First-principles data

1. Si(100)-(2×1):H with one H per dimer atom, etch step (*O)(*Si)(*SiH)SiH + HCl(g) → (*Si)(*SiH)SiHCl + *OH (HCl breaking the Si-O back bond; O inserted in one of its back bonds), 1.18 nm² slab model: r²SCAN+rVV10 (remark: its k-points omit Γ, so the gap may be too wide) calculated pre-reaction bandgap of the thin slab with surface states 1.86 eV, calculated thin-slab band gap including surface states at the transition state 1.86 eV, calculated gap between the highest occupied and lowest unoccupied levels of the thin slab with adsorbed products, including surface states 1.87 eV
2. Cl-terminated Si0.5Ge0.5(100)-(2×1) with one Cl per dimer atom, etch step (*Ge)(*Si)(*SiCl)GeCl + HCl(g) → (*Si)(*SiCl)GeCl2 + *GeH (HCl breaking the Ge-Ge back bond), at the Ge that starts bonded to Cl at 2.16, Si at 2.40, Si at 2.47 and Ge at 2.44 Å, whose 2.44 Å bond breaks, 1.22 nm² cell: HSE06-D3(BJ)//r²SCAN+rVV10 (remark: its k-points omit Γ, so the gap may be too wide; one random arrangement of the alloy) calculated pre-reaction bandgap of the thin slab with surface states 1.89 eV, E_HOMO − E_vac of the slab before reaction -6.61 eV, E_LUMO − E_vac of the slab before reaction -4.72 eV, calculated thin-slab band gap including surface states at the transition state 1.48 eV, calculated gap between the highest occupied and lowest unoccupied levels of the thin slab with adsorbed products, including surface states 1.97 eV
3. clean (0001) face of beta-Si3N4, etch step *NH + HBr(g) → Br (on 1 Si) + *NH-H (HBr splitting its H-Br bond; once the site has reacted with 1 HBr), 1.50 nm² slab model: HSE06-D3(BJ)//r²SCAN+rVV10 (remark: the surface is metastable, as it has a lower form) calculated pre-reaction bandgap of the thin slab with surface states 3.69 eV, E_HOMO − E_vac of the slab before reaction -6.71 eV, E_LUMO − E_vac of the slab before reaction -3.02 eV, calculated thin-slab band gap including surface states at the transition state 3.73 eV, calculated gap between the highest occupied and lowest unoccupied levels of the thin slab with adsorbed products, including surface states 3.50 eV
4. α-cristobalite SiO2(101) with 4.9 single silanols per nm², etch step (*CH2)(*O)2SiF + HCl(g) → (*CH2)(*O)SiClF + *OH (HCl breaking the Si-O back bond; CH2 in place of one of the site's O neighbours), 1.63 nm² cell: HSE06-D3(BJ)//r²SCAN+rVV10 calculated pre-reaction bandgap of the thin slab with surface states 7.74 eV, E_HOMO − E_vac of the slab before reaction -9.10 eV, E_LUMO − E_vac of the slab before reaction -1.35 eV, calculated thin-slab band gap including surface states at the transition state 7.26 eV, calculated gap between the highest occupied and lowest unoccupied levels of the thin slab with adsorbed products, including surface states 7.49 eV
5. Ge(100)-(2×1) surface with one OH and one H per dimer (all OH on the same side of the dimer row), etch step (*Ge)2(*GeH)Ge(OH) + HCl(g) → (*Ge)2(*GeH)GeCl + H2O(g) (HCl replacing OH), at the Ge that starts bonded to O at 1.80, Ge at 2.44, Ge at 2.45 and Ge at 2.52 Å, whose 1.80 Å bond breaks, 1.28 nm² cell: HSE06-D3(BJ)//r²SCAN+rVV10 (remark: its k-points omit Γ, so the gap may be too wide) calculated pre-reaction bandgap of the thin slab with surface states 1.77 eV, E_HOMO − E_vac of the slab before reaction -5.31 eV, E_LUMO − E_vac of the slab before reaction -3.54 eV, calculated HOMO–LUMO gap of the thin slab after the step (including surface states, any gaseous product removed) 1.76 eV, top of the slab's occupied states relative to vacuum at the end of the step, with any evolved gas removed -5.59 eV, lowest unoccupied energy level of the slab relative to vacuum after the reaction step and removal of any gaseous product -3.84 eV
6. clean Si(001)-2×1, calculated in a cell of four dimers, neutral C atom on Si's site, lateral cell size 1.18 nm²: HSE06-D3(BJ)//r²SCAN+rVV10 (remark: its electronic state is in doubt; its k-points omit Γ, so the gap may be too wide) calculated gap of the thin slab with its surface states (with C in the second atomic layer) 0.60 eV, highest occupied level of the slab (with C in the second atomic layer, relative to vacuum) -5.39 eV, lowest unoccupied level of the slab (with C in the second atomic layer, relative to vacuum) -4.79 eV
7. hydroxylated monoclinic HfO2(-111), with 2.3 terminal OH and 2.3 bridging OH per nm², reaction O-H* + AlMe2Cl → O-AlMeCl* + CH4 (first ligand exchange), lateral cell size 1.31 nm²: HSE06-D3(BJ)//r²SCAN+rVV10 calculated pre-reaction bandgap of the thin slab with surface states included 5.93 eV, E_HOMO − E_vac of the slab before the reaction step -7.75 eV, vacuum-referenced LUMO level of the slab prior to the reaction -1.82 eV, calculated band gap of the thin slab at the transition state (surface states included) 4.91 eV, calculated post-reaction bandgap of the thin slab with surface states included and any volatile product desorbed 5.87 eV, highest occupied orbital energy E_HOMO of the reacted slab (vacuum level at zero, any gaseous product desorbed) -7.83 eV